Calculated properties

Crystal & System & Theory & Remark & Result \\
\hline
third transition state in the aqueous cleavage of the Si-O bond of Si(OH)2F-OSiH3 (a cluster model of SiO2) by HF with H3O⁺ & 3 further explicit waters, etchant at 1 mol/L, its parts already together, associative path; at this point: Si-O breaks & ωB97M-V/SMD//B3LYP-D4 & - & bond order (Wiberg) of the Si–O linkage to the departing fragment 0.21; intrinsic atomic orbital partial charge on the central silicon atom 2.02 e; IAO atomic charge on the departing O atom -0.86 e \\
the gas-phase ion-pair formation e⁻ + GaMe2(OSiMe3) → GaMe(OSiMe3)⁺ + CH3⁻ + e⁻ & - & PBE0-D3(BJ)//ωB97X-D3(BJ) & not checked against measurements & E$_{th}$ (thermochemical, 0 K) 9.45 eV \\
diamond-cubic Ge & Rh$_{Ge}$ center & DFT-HSE06 & a further charge may be stable; this method missed its lab check & q$_{min}$ (lowest stable charge state) -1 e \\
amorphous In-Ga-Zn oxide (In:Ga:Zn = 1:2:1) & In atom (bonded to 4 O and 1 H; to 5 O without the defect; 1.91 Å from the defect) at an O vacancy holding two H (charge 0; as two H on metals; the missing O was bonded to 1 In, 2 Ga and 1 Zn; nearest metals Ga at 1.8 Å, Ga at 2.1 Å, In at 2.1 Å, Zn at 2.6 Å and Zn at 3.6 Å) & DFT-r2SCAN & such values missed their lab check, which had only other elements; a learned potential made the glass & ¹¹⁵In nuclear quadrupole coupling constant (C_Q) 359 MHz; quadrupolar asymmetry 0.53 \\
gaseous CoOCl⁻ & quartet, anion of: chlorooxocobalt & ωB97X-D3(BJ) & - & harmonic frequency 1 of 4 (lowest to highest) 126 cm-1; harmonic frequency 2 of 4 (lowest to highest) 128 cm-1; harmonic frequency 3 of 4 (lowest to highest) 334 cm-1; harmonic frequency 4 of 4 (lowest to highest) 889 cm-1 \\
amorphous Ga$_{2}$O$_{3}$ & O atom (bonded to 3 Ga; 2.95 Å from the defect) at an O vacancy holding two H (charge 0; as two H on metals; the missing O was bonded to 3 Ga; nearest metals Ga at 1.7 Å, Ga at 1.9 Å, Ga at 2.1 Å, Ga at 2.9 Å and Ga at 3.2 Å) & HSE06 on r2SCAN geometries & such values missed their lab check; a learned potential made the glass & oxygen-17 quadrupolar coupling C_Q 5.18 MHz \\
corundum (Al$_{2}$O$_{3}$) & Cl$_{O}$-V$_{Al}$ associate, charge -1, spin 1/2, about C1 symmetry, nucleus: Al with 6 O at 1.76 to 2.08 Å, 1.95 Å from the atom with the most spin & DFT-HSE06 & the isotropic part lacks core polarization & ²⁷Al isotropic hyperfine coupling constant -15.6 MHz; b(²⁷Al) = (A$_{∥}$ − A$_{iso}$)/2 1.08 MHz \\
SiO2 on Si(111) & interstitial H (charge -1; 0.6 Å into the amorphous SiO2 from the interface; nearest its centre are H at 0.0 Å, Si at 1.5 Å and O at 2.3 Å) in a stack & PBEsol on HSE06 geometries & atoms' shifts narrowly missed their lab check; one small model of the interface & initial-state Si 2p binding energy shift due to the defect, for a single atom 1.5 Å from the defect centre -0.83 eV; initial-state O 1s binding energy shift due to the defect, for a single atom 2.3 Å from the defect centre -1.15 eV; defect-induced initial-state Si 2p binding-energy shift for one atom 2.5 Å from the defect center (lower-valued of 2 site types at that distance) -1.03 eV; defect-induced chemical shift of the silicon 2p binding energy (initial state, one atom, higher-valued of 2 environments at 2.5 Å from the defect centre) -0.63 eV; initial-state O 1s binding energy shift due to the defect, for a single atom 2.6 Å from the defect centre -0.33 eV; initial-state O 1s binding energy shift due to the defect, for a single atom 2.7 Å from the defect centre -0.50 eV \\
the gas-phase dissociative electron attachment e⁻ + AlF2I → AlF2⁻ + I & - & PBE0-D3(BJ)//ωB97X-D3(BJ) & not checked against measurements & E$_{th}$ (thermochemical, 0 K) 1.51 eV \\
loss of Cl from Al(CH$_{3}$CH(CH$_{2}$)CH$_{3}$)2Cl* to form Al(CH$_{3}$CH(CH$_{2}$)CH$_{3}$)2* + Cl* on the RhAl(110) facet with a mixed aluminum–rhodium top layer & - & harmonic transition-state theory on rev-vdW-DF2 & this method missed its lab check on barriers & log10 k$_{b}$ (s⁻¹ per site, unit coverages) at 300 °C 9.9; log10 of the reactive sticking coefficient at 300 °C 0.0 \\
the gas-phase dissociation NbMe3 → NbMe2 + CH3 & - & B2GP-PLYP-D3(BJ)//ωB97X-D3(BJ) & not checked against measurements & energy required to break the bond at T = 0 K 2.76 eV \\
gas-phase dissociative electron attachment e⁻ + Ca(allyl)2 → Ca(allyl) + allyl⁻ & - & PBE0-D3(BJ)//ωB97X-D3(BJ) & not checked against measurements & E$_{th}$ (thermochemical, 0 K) 2.04 eV \\